Calculated properties

With r²SCAN+U, we obtain for AlO5RuV (P21/c) an enthalpy of formation of -2.30 eV atom⁻¹.

With DFT-r2SCAN, we obtain for the AcBaS4Ti(001) surface (P4/nmm) a surface formation energy of 0.26 J/m^2.

Calculations on InO5RhTi (Cc) with DFT-r2SCAN yield a mass density of 6.31 g cm⁻³, a formation energy with respect to competing phases of 42 meV/atom and a cohesive energy per atom of 5.40 eV atom⁻¹.

With DFT-r2SCAN, we obtain for Zr2OsIrSb (P3m1) a shear elastic modulus of 79.7 GPa and an E-modulus of 208 GPa.

With r²SCAN+rVV10, we obtain for Pd2Se4Ta (Pnma) an enthalpy of formation of -0.63 eV atom⁻¹.

Calculations on Bi2O7Te2 (C2/m) with DFT-r2SCAN yield an enthalpy of formation of -1.18 eV atom⁻¹.

Calculations on Rb2LiSc3S6 (R3m) with r²SCAN+rVV10 yield a net magnetization of 0.00 μB/atom.

With DFT-r2SCAN, we obtain for AlN4Sc3 (R-3m) a shear elastic modulus of 159 GPa and an E-modulus of 386 GPa.